Relaxed structures from a DFT study of Mg on C's site next to a vacancy of C in C (Fd-3m)

They can include metastable forms and reference structures, such as a clean host or a free molecule. Learned potentials proposed many of the starting structures, and made any amorphous part.

A periodic cell (C214Mg, charge -2, net moment 2 μB), relaxed in HSE06:
215
Lattice="0 0 10.6793 0 -10.6793 0 10.6793 0 0" pbc="T T T"
C 4.002 -10.255 0.424
C 0.443 -10.237 0.435
C 7.566 -10.237 0.441
C 2.223 -8.456 0.444
C 5.792 -8.456 0.437
C 9.332 -8.456 0.43
C 0.424 -6.678 0.424
C 7.559 -6.676 0.447
C 2.223 -4.888 0.437
C 9.338 -4.894 0.444
C 0.442 -3.114 0.441
C 4.003 -3.12 0.447
C 7.562 -3.118 0.445
C 2.223 -1.348 0.43
C 5.785 -1.341 0.444
C 9.344 -1.335 0.441
C 3.994 -6.685 0.458
C 5.778 -4.901 0.451
C 3.126 -9.368 1.317
C 6.678 -9.35 1.333
C 10.215 -9.341 1.313
C 1.312 -7.553 1.317
C 4.886 -7.589 1.342
C 8.45 -7.565 1.332
C 3.091 -5.793 1.342
C 6.664 -5.792 1.341
C 10.226 -5.782 1.331
C 1.329 -4.001 1.333
C 4.888 -4.015 1.341
C 8.449 -4.006 1.334
C 3.114 -2.229 1.332
C 6.673 -2.23 1.334
C 10.231 -2.226 1.331
C 1.338 -0.465 1.313
C 4.897 -0.453 1.331
C 8.454 -0.448 1.331
C 2.214 -10.251 2.2
C 5.805 -10.255 2.227
C 9.341 -10.235 2.218
C 4.076 -8.556 2.153
C 0.429 -8.465 2.2
C 7.563 -8.456 2.224
C 5.771 -6.685 2.235
C 9.342 -6.674 2.224
C 2.124 -6.604 2.153
C 0.424 -4.875 2.227
C 3.994 -4.909 2.235
C 7.559 -4.897 2.226
C 2.223 -3.116 2.224
C 5.782 -3.12 2.226
C 9.337 -3.111 2.223
C 0.444 -1.338 2.218
C 4.005 -1.338 2.224
C 7.569 -1.342 2.223
C 1.264 -9.415 3.012
C 4.912 -9.368 3.103
C 8.456 -9.344 3.112
C 6.67 -7.568 3.117
C 10.235 -7.562 3.112
C 1.311 -5.768 3.103
C 4.886 -5.793 3.138
C 8.45 -5.783 3.115
C 3.112 -4.009 3.117
C 6.677 -4.003 3.118
C 10.221 -3.992 3.112
C 1.335 -2.223 3.112
C 4.896 -2.229 3.115
C 8.453 -2.226 3.113
C 6.688 -0.458 3.112
C 10.228 -0.452 3.112
C 3.117 -0.445 3.112
Mg 2.67 -8.009 3.559
C 4.028 -10.251 4.015
C 0.454 -10.226 3.979
C 7.569 -10.236 4.003
C 5.785 -8.456 4.006
C 9.349 -8.451 4.001
C 0.429 -6.651 4.015
C 7.563 -6.675 4.005
C 2.223 -4.895 4.006
C 5.792 -4.888 4.006
C 9.332 -4.881 4.005
C 0.444 -3.11 4.003
C 4.005 -3.116 4.005
C 7.566 -3.113 4.005
C 2.228 -1.33 4.001
C 5.798 -1.348 4.005
C 9.343 -1.337 3.999
C 4.076 -6.603 4.105
C 6.678 -9.344 4.894
C 10.249 -9.333 4.883
C 4.912 -7.553 4.917
C 8.456 -7.563 4.893
C 3.126 -5.768 4.917
C 6.678 -5.783 4.9
C 10.215 -5.763 4.891
C 1.335 -4.001 4.894
C 4.896 -4.001 4.9
C 8.451 -3.997 4.895
C 3.117 -2.223 4.893
C 6.682 -2.229 4.895
C 10.237 -2.219 4.892
C 4.916 -0.465 4.891
C 1.346 -0.431 4.883
C 8.461 -0.442 4.892
C 3.217 -9.415 4.965
C 1.264 -7.463 4.965
C 2.249 -10.226 5.775
C 5.793 -10.237 5.786
C 9.355 -10.227 5.776
C 4.029 -8.465 5.8
C 7.569 -8.453 5.785
C 0.454 -8.43 5.775
C 2.214 -6.651 5.8
C 5.805 -6.678 5.805
C 9.341 -6.668 5.785
C 0.443 -4.886 5.786
C 4.002 -4.875 5.805
C 7.566 -4.891 5.787
C 2.226 -3.11 5.785
C 5.788 -3.114 5.787
C 9.346 -3.109 5.783
C 0.452 -1.324 5.776
C 4.011 -1.338 5.785
C 7.57 -1.333 5.783
C 1.346 -9.333 6.66
C 4.916 -9.341 6.693
C 8.461 -9.342 6.671
C 3.117 -7.562 6.673
C 6.688 -7.563 6.687
C 10.228 -7.563 6.68
C 1.338 -5.763 6.693
C 4.897 -5.782 6.682
C 8.454 -5.782 6.677
C 3.117 -3.992 6.687
C 6.675 -4.004 6.677
C 10.234 -3.998 6.674
C 1.337 -2.219 6.671
C 4.898 -2.226 6.677
C 8.458 -2.222 6.673
C 3.117 -0.452 6.68
C 6.681 -0.445 6.674
C 10.241 -0.438 6.667
C 0.452 -10.227 7.553
C 4.011 -10.235 7.567
C 7.57 -10.234 7.562
C 2.228 -8.451 7.559
C 5.798 -8.456 7.576
C 9.343 -8.45 7.565
C 0.444 -6.668 7.567
C 4.005 -6.674 7.567
C 7.569 -6.674 7.571
C 2.223 -4.881 7.576
C 5.785 -4.894 7.57
C 9.344 -4.891 7.564
C 0.446 -3.109 7.562
C 4.006 -3.111 7.571
C 7.566 -3.114 7.564
C 2.23 -1.337 7.565
C 5.788 -1.335 7.564
C 9.349 -1.331 7.56
C 10.237 -9.342 8.448
C 1.337 -0.442 8.448
C 3.117 -9.344 8.452
C 6.682 -9.345 8.457
C 1.335 -7.563 8.452
C 4.897 -7.565 8.458
C 8.453 -7.564 8.455
C 3.114 -5.783 8.458
C 6.673 -5.785 8.459
C 10.231 -5.782 8.454
C 1.334 -3.997 8.457
C 4.895 -4.006 8.459
C 8.454 -4.004 8.455
C 3.116 -2.226 8.455
C 6.676 -2.226 8.455
C 10.235 -2.222 8.45
C 4.898 -0.448 8.454
C 8.458 -0.444 8.45
C 2.226 -10.236 9.339
C 5.788 -10.237 9.343
C 9.346 -10.234 9.338
C 0.444 -8.453 9.339
C 4.005 -8.456 9.345
C 7.566 -8.455 9.342
C 2.223 -6.675 9.345
C 5.782 -6.676 9.349
C 9.337 -6.674 9.34
C 0.442 -4.891 9.343
C 4.003 -4.897 9.349
C 7.562 -4.895 9.346
C 2.224 -3.113 9.342
C 5.784 -3.118 9.346
C 9.344 -3.114 9.342
C 0.446 -1.333 9.338
C 4.006 -1.342 9.34
C 7.566 -1.336 9.342
C 4.896 -9.35 10.23
C 1.335 -9.344 10.23
C 8.451 -9.345 10.226
C 3.112 -7.568 10.238
C 6.677 -7.569 10.232
C 10.221 -7.563 10.22
C 1.329 -5.783 10.23
C 4.888 -5.792 10.244
C 8.449 -5.785 10.235
C 3.11 -4.003 10.232
C 6.671 -4.008 10.237
C 10.231 -4.004 10.233
C 1.334 -2.229 10.226
C 4.895 -2.23 10.235
C 8.454 -2.226 10.233
C 3.117 -0.458 10.22
C 6.675 -0.448 10.233
C 10.234 -0.445 10.227

A periodic cell (C214Mg, charge -3, net moment 1 μB), relaxed in HSE06:
215
Lattice="0 0 10.6793 0 -10.6793 0 10.6793 0 0" pbc="T T T"
C 4.001 -10.26 0.421
C 0.445 -10.236 0.436
C 7.566 -10.237 0.441
C 2.228 -8.458 0.45
C 5.791 -8.455 0.438
C 9.333 -8.456 0.431
C 0.426 -6.68 0.427
C 7.558 -6.678 0.447
C 2.224 -4.888 0.439
C 9.338 -4.895 0.445
C 0.442 -3.114 0.441
C 4.003 -3.121 0.446
C 7.562 -3.119 0.445
C 2.224 -1.349 0.428
C 5.786 -1.342 0.443
C 9.345 -1.334 0.441
C 3.993 -6.689 0.464
C 5.777 -4.903 0.452
C 3.138 -9.373 1.317
C 6.679 -9.352 1.333
C 10.218 -9.339 1.315
C 1.316 -7.551 1.325
C 4.881 -7.599 1.348
C 8.45 -7.565 1.334
C 3.088 -5.793 1.348
C 6.662 -5.794 1.343
C 10.226 -5.782 1.333
C 1.328 -4.001 1.334
C 4.887 -4.016 1.342
C 8.449 -4.007 1.335
C 3.114 -2.23 1.332
C 6.674 -2.231 1.334
C 10.232 -2.225 1.331
C 1.341 -0.466 1.311
C 4.899 -0.456 1.33
C 8.455 -0.448 1.331
C 2.215 -10.255 2.198
C 5.808 -10.26 2.228
C 9.343 -10.235 2.218
C 4.068 -8.561 2.162
C 0.436 -8.466 2.205
C 7.563 -8.457 2.224
C 5.765 -6.689 2.236
C 9.343 -6.675 2.226
C 2.122 -6.594 2.165
C 0.422 -4.872 2.23
C 3.993 -4.908 2.236
C 7.558 -4.898 2.226
C 2.223 -3.116 2.224
C 5.783 -3.121 2.226
C 9.337 -3.11 2.224
C 0.445 -1.338 2.217
C 4.006 -1.34 2.223
C 7.571 -1.343 2.223
C 1.275 -9.424 3.01
C 4.913 -9.373 3.091
C 8.457 -9.343 3.112
C 6.667 -7.568 3.117
C 10.24 -7.56 3.117
C 1.308 -5.763 3.103
C 4.881 -5.793 3.141
C 8.449 -5.783 3.116
C 3.111 -4.008 3.118
C 6.676 -4.003 3.119
C 10.219 -3.99 3.112
C 1.335 -2.223 3.112
C 4.897 -2.231 3.114
C 8.454 -2.226 3.113
C 6.691 -0.461 3.11
C 10.229 -0.452 3.113
C 3.118 -0.448 3.111
Mg 2.67 -8.009 3.559
C 4.032 -10.256 4.015
C 0.459 -10.225 3.977
C 7.57 -10.236 4.002
C 5.78 -8.458 4.001
C 9.352 -8.45 4.001
C 7.562 -6.676 4.005
C 0.427 -6.646 4.027
C 2.222 -4.892 4.007
C 5.79 -4.888 4.005
C 9.328 -4.878 4.008
C 0.443 -3.109 4.003
C 4.005 -3.116 4.006
C 7.566 -3.113 4.005
C 2.229 -1.331 4
C 5.801 -1.35 4.005
C 9.343 -1.336 3.999
C 4.065 -6.594 4.107
C 6.676 -9.343 4.891
C 10.254 -9.33 4.882
C 4.904 -7.552 4.912
C 8.456 -7.562 4.893
C 3.125 -5.764 4.92
C 6.676 -5.784 4.899
C 10.212 -5.758 4.889
C 1.334 -4 4.895
C 4.895 -4.001 4.901
C 8.448 -3.996 4.895
C 3.117 -2.224 4.894
C 6.683 -2.229 4.894
C 10.237 -2.218 4.892
C 4.918 -0.467 4.888
C 1.347 -0.431 4.882
C 8.462 -0.441 4.891
C 3.218 -9.424 4.953
C 1.272 -7.458 4.955
C 2.252 -10.225 5.77
C 5.793 -10.237 5.784
C 9.358 -10.225 5.775
C 4.024 -8.467 5.792
C 7.569 -8.453 5.784
C 0.459 -8.42 5.77
C 5.801 -6.68 5.802
C 9.341 -6.667 5.785
C 2.202 -6.646 5.801
C 0.441 -4.883 5.788
C 3.999 -4.873 5.807
C 7.564 -4.892 5.787
C 2.226 -3.109 5.786
C 5.788 -3.114 5.787
C 9.345 -3.108 5.784
C 0.453 -1.324 5.776
C 4.012 -1.339 5.784
C 7.571 -1.332 5.783
C 1.347 -9.33 6.654
C 4.914 -9.339 6.69
C 8.461 -9.341 6.67
C 3.112 -7.561 6.668
C 6.687 -7.563 6.686
C 10.228 -7.563 6.68
C 1.34 -5.759 6.696
C 4.895 -5.782 6.682
C 8.453 -5.782 6.677
C 3.116 -3.99 6.689
C 6.674 -4.005 6.677
C 10.234 -3.997 6.674
C 1.337 -2.218 6.672
C 4.898 -2.226 6.677
C 8.458 -2.221 6.673
C 3.116 -0.452 6.679
C 6.681 -0.444 6.673
C 10.242 -0.437 6.666
C 0.454 -10.225 7.55
C 4.011 -10.235 7.565
C 7.571 -10.233 7.561
C 2.228 -8.45 7.556
C 5.798 -8.456 7.575
C 9.343 -8.448 7.566
C 0.444 -6.667 7.567
C 4.003 -6.676 7.565
C 7.568 -6.674 7.571
C 2.221 -4.878 7.58
C 5.784 -4.895 7.57
C 9.344 -4.891 7.564
C 0.445 -3.108 7.563
C 4.005 -3.111 7.571
C 7.565 -3.114 7.564
C 2.23 -1.336 7.565
C 5.788 -1.335 7.563
C 9.349 -1.33 7.559
C 10.238 -9.341 8.447
C 1.338 -0.441 8.447
C 3.117 -9.343 8.451
C 6.682 -9.345 8.457
C 1.335 -7.562 8.452
C 4.895 -7.566 8.458
C 8.453 -7.564 8.455
C 3.113 -5.783 8.459
C 6.672 -5.786 8.459
C 10.231 -5.782 8.455
C 1.334 -3.996 8.46
C 4.894 -4.007 8.459
C 8.453 -4.004 8.455
C 3.116 -2.227 8.454
C 6.676 -2.226 8.454
C 10.235 -2.221 8.451
C 4.898 -0.448 8.453
C 8.458 -0.443 8.45
C 2.227 -10.235 9.338
C 5.788 -10.237 9.342
C 9.347 -10.233 9.338
C 0.445 -8.453 9.339
C 4.005 -8.457 9.345
C 7.567 -8.455 9.342
C 2.223 -6.676 9.346
C 9.337 -6.674 9.34
C 0.442 -4.892 9.344
C 7.561 -4.896 9.347
C 2.224 -3.113 9.343
C 5.784 -3.119 9.346
C 9.344 -3.114 9.343
C 0.446 -1.332 9.338
C 4.006 -1.343 9.337
C 7.566 -1.335 9.342
C 5.781 -6.678 9.35
C 4.002 -4.899 9.35
C 4.896 -9.352 10.23
C 1.338 -9.343 10.232
C 8.452 -9.345 10.226
C 3.112 -7.568 10.241
C 6.677 -7.571 10.231
C 10.222 -7.562 10.222
C 1.33 -5.784 10.232
C 4.886 -5.794 10.247
C 8.449 -5.786 10.236
C 3.11 -4.003 10.232
C 6.67 -4.01 10.238
C 10.231 -4.005 10.234
C 1.335 -2.229 10.226
C 4.895 -2.231 10.234
C 8.454 -2.226 10.233
C 3.119 -0.461 10.217
C 6.675 -0.448 10.233
C 10.236 -0.444 10.227
